Simulation summary

We ran r2SCAN+rVV10 on tetragonal (P42/nmc) ZrO2 (clamped to the polar phase's (011) plane at -3% biaxial strain, in its own lowest orientation) and found that its mean qB(Zr) is 2.69 e and its mean qB(O) is -1.35 e.